{"compound": "tetragonal Cu4STe3", "space_group": "P4mm", "method": "r2SCAN+rVV10", "density of states within about 0.2 eV of the Fermi energy [states/eV per atom]": 0.556}
{"compound": "orthorhombic Cu2GeTe3 (copper germanium telluride)", "space_group": "Imm2", "method": "revTPSS", "density of states within about 0.2 eV of the Fermi energy [states/eV per atom]": 0.170}
{"compound": "Ti2Co2Pd2GaAl", "space_group": "P-4m2", "system": "on the lattice of Mn2Co2Pd2GaAl", "method": "HSE03", "density of states within about 0.2 eV of the Fermi energy [states/eV per atom]": 0.231, "spin polarization around the Fermi energy [%]": 60.19, "maximum local spin moment [μB]": 1.859}
{"compound": "hexagonal CeNiAl", "space_group": "P-62m", "method": "SG4", "remark": "doubtful: the average over energy may be far from the value at the Fermi level itself, and can even change the other way", "density of states within about 0.2 eV of the Fermi energy [states/eV per atom]": 1.178}
{"compound": "cubic KFeO3", "space_group": "Pm-3m", "system": "same cell size and shape as KOsO3", "method": "HSE", "density of states within about 0.2 eV of the Fermi energy [states/eV per atom]": 0.280, "spin polarization around the Fermi energy [%]": -48.64, "modulus of rigidity (Hill average) [GPa]": 75.54, "Hill-averaged Young's modulus [GPa]": 175.5, "elastic tensor component C11 [GPa]": 177.1, "elastic tensor component C44 [GPa]": 80.99}
{"compound": "hexagonal ScP (scandium phosphide)", "space_group": "P63/mmc", "system": "initially wurtzite", "method": "HSE", "density of states within about 0.2 eV of the Fermi energy [states/eV per atom]": 0.030}
{"compound": "Y3B", "space_group": "R-3m", "method": "r²SCAN", "density of states within about 0.2 eV of the Fermi energy [states/eV per atom]": 1.754, "average band velocity magnitude at E_F [10⁵ m/s]": 1.730}
{"compound": "monoclinic Ti2NbSiGe5", "space_group": "C2", "system": "P = 4 GPa", "method": "AM05", "density of states within about 0.2 eV of the Fermi energy [states/eV per atom]": 0.327}
{"compound": "tetragonal Ti2Ag", "space_group": "I4/mmm", "system": "ε_[100] = -0.75%, uniaxial", "method": "LDA", "density of states within about 0.2 eV of the Fermi energy [states/eV per atom]": 0.783, "average band velocity magnitude at E_F [10⁵ m/s]": 3.059}
{"compound": "HfOs4Zn2Ge", "space_group": "P4/mmm", "method": "LDA", "density of states within about 0.2 eV of the Fermi energy [states/eV per atom]": 0.833}
{"compound": "YScSe", "space_group": "P4/nmm", "system": "+0.8% biaxial strain in the (001) plane", "method": "LDA", "density of states within about 0.2 eV of the Fermi energy [states/eV per atom]": 0.865}
{"compound": "tetragonal Co4Cu", "space_group": "I4/m", "method": "PBEsol+SOC", "density of states within about 0.2 eV of the Fermi energy [states/eV per atom]": 0.982, "maximum local spin moment [μB]": 1.618, "magnitude of the largest atomic orbital magnetic moment [μB]": 0.077}
{"compound": "hexagonal Y3PdIn5", "space_group": "P-62m", "system": "ε_[1-100] = -1.5%, uniaxial", "method": "GGA-PBEsol", "density of states within about 0.2 eV of the Fermi energy [states/eV per atom]": 0.304, "E_strained − E_unstrained [meV per atom]": 1.700, "uniaxial stress (tension positive) [GPa]": -1.648}
{"compound": "HfSe3", "space_group": "P21/m", "system": "-1.5% uniaxial strain along [010]", "method": "rev-vdW-DF2", "density of states within about 0.2 eV of the Fermi energy [states/eV per atom]": 0.158, "E_strained − E_unstrained [meV per atom]": 2.261, "uniaxial stress (tension positive) [GPa]": -1.756}
{"compound": "cubic PtAg", "space_group": "Pm-3m", "method": "GW (G0W0@PBEsol)", "density of states within about 0.2 eV of the Fermi energy [states/eV per atom]": 1.173, "average band velocity magnitude at E_F [10⁵ m/s]": 3.239}
{"compound": "monoclinic TiPtTe4", "space_group": "P2/m", "system": "P = 4 GPa", "method": "OFR2", "density of states within about 0.2 eV of the Fermi energy [states/eV per atom]": 0.564}